1. tetragonal HgMg₂SeTe₂ in #119: PET-OMAD-S (machine-learned potential) bulk modulus K 39 GPa
2. rhombohedral ZrMoN₂ in #166: MACE-MPA-0 (machine-learned potential) bulk modulus K 225 GPa
3. wurtzite InAs in P63mc: GFN1-xTB (tight binding) bulk modulus K 53 GPa; vs observed: InAs (F-43m): bulk modulus = 58 GPa (300 K)
4. monoclinic Al₂AsSb in #8: PET-OMat-S (machine-learned potential) bulk modulus K 56 GPa
5. monoclinic In₂Ga₃N₅ in #5: PET-MAD-S 1.6+D3(BJ) (machine-learned potential) bulk modulus K 170 GPa
6. cubic cesium germanium iodide: DFT (PBEsol) bulk modulus K 22 GPa
7. hexagonal Ti₂V in #187: SevenNet-0 (machine-learned potential) bulk modulus K 114 GPa
8. tetragonal CaPbHf₂O₆ in #123: DFT (PBEsol) bulk modulus K 179 GPa
9. trigonal PtSSe in #156: PBE+D3(BJ) bulk modulus K 55 GPa
10. orthorhombic TiGeO₄ in #65, cell parameters taken from SnGeO₄: PBEsol+U bulk modulus K 165 GPa
11. monoclinic yttrium niobate in #4: MACE-MPA-0 (machine-learned potential) bulk modulus K 129 GPa
12. orthorhombic Al₂SnO₅ in #63: MACE-MPA-0 (machine-learned potential) bulk modulus K 174 GPa
13. face-centered cubic lead: DFT (PBEsol) bulk modulus K 48 GPa; vs observed: bulk modulus = 43 GPa (300 K)
14. Pb6HgZnSe8 in P2/m: GFN1-xTB (tight binding) bulk modulus K 81 GPa
15. trigonal RuNi₃Cu₂Al₄ in #156: PET-OMat-S (machine-learned potential) bulk modulus K 137 GPa
16. orthorhombic MoCoNi₂ in #47: SevenNet-0 (machine-learned potential) (remark: not the ground state) bulk modulus K 231 GPa